First-principles data

compound & case & theory & remark & result \\
\hline
amorphous Si3N4 with NH2 and NH surface densities of 4.3 and 4.3 nm⁻² & etch step (*N)2(*NH)Si(NH2) + HCl(g) → (*N)(*NH)SiCl(NH2) + *NH (HCl breaking the Si-N back bond (to *N)), at the Si that starts bonded to N at 1.71, N at 1.71, N at 1.81 and N at 1.85 Å, whose 1.85 Å bond breaks, 1.16 nm² cell & HSE06-D3(BJ)//r²SCAN+rVV10 & its edge-sharing tetrahedra may be unusually reactive; one patch of a glass that a learned potential made; one site of one small amorphous model; the surface is metastable, as it has a lower form & computed gap of the thin slab with its surface states (after the step, with any gaseous product gone) 4.64 eV; highest occupied level of the slab (after the step, with any gaseous product gone, relative to vacuum) -5.63 eV; lowest unoccupied level of the slab (after the step, with any gaseous product gone, relative to vacuum) -0.99 eV \\
bare α-quartz SiO2(0001) closed by siloxane bridges & etch step (*O)2SiF2 + HF(g) → (*O)SiF3 + *OH (HF breaking the Si-O back bond; once the site has reacted with 2 HF), 1.44 nm² cell & HSE06-D3(BJ)//r²SCAN+rVV10 & one edge is a state of the slab's back & computed gap of the thin slab with its surface states (before the step) 7.52 eV; highest occupied level of the slab (before the step, relative to vacuum) -9.76 eV; lowest unoccupied level of the slab (before the step, relative to vacuum) -2.25 eV; computed gap of the thin slab with its surface states (at the transition state) 7.57 eV; computed gap of the thin slab with its surface states (with the products adsorbed) 7.47 eV \\